Simulation summary

- monoclinic hafnium oxide in P2₁/c, monoclinic, nearest-neighbor La_Hf–Sn_Hf pair: PBE0 (remark: the host may rearrange around La_Hf(+2)) E_bind (La_Hf²⁺ + Sn_Hf⁰ → (La_Hf–Sn_Hf)²⁺, > 0 is attractive) 0.43 eV